DFT results

| crystal | symmetry | case | method | remark | result |
|---|---|---|---|---|---|
| P(OEt)3 adsorbed on hydroxylated α-Al2O3(0001), with 15.3 bridging OH per nm² | - | associative (non-dissociative) adsorption at 0.73 nm⁻² | r2SCAN+rVV10 | - | net charge of the adsorbed species by Bader partitioning 0.00 e; shift in the local vacuum level above the surface upon adsorption -0.06 eV |
| isolated neutral N–Pb diatomic system | - | lowest state identified, atoms colliding head-on, vs. initial relative kinetic energy | scalar-relativistic PBE0 | not checked against measurements; lacks spin-orbit coupling, which matters here | r_min at 1 eV 1.574 Å; r_min at 3 eV 1.504 Å; r_min at 10 eV 1.361 Å; r_min at 30 eV 1.173 Å; r_min at 100 eV 0.926 Å; r_min at 300 eV 0.701 Å |
| gaseous AlMe(OSiH3)⁺ | - | singlet, cation of: methyl(siloxo)aluminium | ωB97X-D3(BJ) | - | stockholder (Hirshfeld) charge on Al 1.03 e; Hirshfeld fragment charge of the CH3 ligand 0.06 e; Hirshfeld charge on the siloxo ligand -0.10 e |
| aniline adsorbed on diamond(100)-(2×1), with one H on each dimer atom | - | associative (non-dissociative) adsorption at 0.99 nm⁻² | r2SCAN+rVV10 | not checked against measurements | adsorption energy E_ads (negative = exothermic) -0.50 eV |
| In-Ga-Zn oxide (amorphous, 2:1:2 metal atomic ratio) | - | Ga atom (bonded to 5 O; to 4 O without the defect; 2.48 Å from the defect) at interstitial H (charge -1; as a hydroxyl; nearest metals Ga at 2.5 Å, Ga at 2.6 Å, Zn at 2.7 Å, Zn at 2.7 Å and Zn at 3.0 Å) | r²SCAN | such values missed their lab check; a learned potential made the glass; it may ionize in a larger cell; metals trap two of the electrons, and in HSE06 such forms are almost never as stable as charge +1; includes a lasting rearrangement of the glass | gallium-71 quadrupolar coupling C_Q 16.6 MHz; ηQ 0.79 |
| Si2ON2 | Cmc21 | Nb on Si's site, with the pure elements as reservoirs | HSE06 | a hybrid suits this metal reservoir poorly; not checked against measurements | defect formation enthalpy with the Fermi energy at midgap 2.83 eV; equilibrium charge state for a mid-gap Fermi level 0.00 e; energy of formation for net charge +1 with the electron chemical potential at the VBM -0.31 eV; energy of formation for net charge 0 with the electron chemical potential at the VBM 2.83 eV; energy of formation for net charge -1 with the electron chemical potential at the VBM 7.52 eV; energy of formation for net charge -2 with the electron chemical potential at the VBM 13.20 eV |
| gaseous FeCp(OH) | - | name: (cyclopentadienyl)(hydroxo)iron | B2GP-PLYP-D3(BJ)//ωB97X-D3(BJ) | not checked against measurements; a ground state's spin is unsure | adiabatic ionization energy 8.14 eV |
| gas-phase dissociation YCl2(OEt)⁺ → YCl(OEt)⁺ + Cl | - | - | ωB97M-V//ωB97X-D3(BJ) | not checked against measurements | 0 K dissociation energy 1.72 eV |